DFT results

We ran DFT (PBEsol) on GdN (gadolinium nitride) (space group Fm-3m, no. 225) (at 12 gigapascals) (remark: without LO-TO splitting) and found that its highest Γ-point phonon frequency is 223 cm-1.
We ran DFT (PBEsol) on SrHfO3 (strontium hafnium oxide) (space group P4/mbm, no. 127) ((110) biaxial strain, ε = -1.5%) (remark: without LO-TO splitting) and found that its highest Γ-point phonon frequency is 802 cm-1.
We ran SevenNet-l3i5 (machine-learned potential) on Na3AsS4 (space group P-421c, no. 114) (remark: without LO-TO splitting) and found that its highest Γ-point phonon frequency is 383 cm-1.
When ScInN2 (scandium indium nitride) (space group R-3m, no. 166) (-4.5% [0001] uniaxial strain) is calculated with optB88-vdW (remark: without LO-TO splitting), the highest Γ-point phonon frequency is 581 cm-1.
When Pb3ZrTi2O9 (lead zirconium titanium oxide) (space group Pmm2, no. 25) is calculated with DFT (r2SCAN) (remark: without LO-TO splitting), the highest Γ-point phonon frequency is 735 cm-1.
We ran MACE-MPA-0 (machine-learned potential) on Pd2RuPtGe4 (palladium ruthenium platinum germanide) (space group Pm, no. 6) (remark: without LO-TO splitting) and found that its highest Γ-point phonon frequency is 224 cm-1.
We ran PET-OMat-S (machine-learned potential) on Ca3CSe (space group Pm-3m, no. 221) (at the lattice parameters of Ca3CTe) (remark: without LO-TO splitting) and found that its highest Γ-point phonon frequency is 346 cm-1.
We ran PBE+D3 on Ga2PAs (space group P3m1, no. 156) (remark: without LO-TO splitting) and found that its highest Γ-point phonon frequency is 354 cm-1.
When In3Ga3AlP7 (indium gallium aluminum phosphide) (space group R3m, no. 160) is calculated with PET-MAD-S 1.6+D3(BJ) (machine-learned potential) (remark: without LO-TO splitting), the highest Γ-point phonon frequency is 456 cm-1.
When a sheet of WS2 is calculated with DFT (PBEsol) (remark: without LO-TO splitting), the highest Γ-point phonon frequency is 438 cm-1.
We ran PET-OMAD-S (machine-learned potential) on CdZnS2 (cadmium zinc sulfide) (space group R3m, no. 160) (remark: without LO-TO splitting) and found that its highest Γ-point phonon frequency is 322 cm-1.
When Na3Cl2Br (space group I4/mmm, no. 139) (+3% (110) biaxial strain, out-of-plane dimension fixed) is calculated with SevenNet-0 (machine-learned potential) (remark: without LO-TO splitting), the highest Γ-point phonon frequency is 167 cm-1.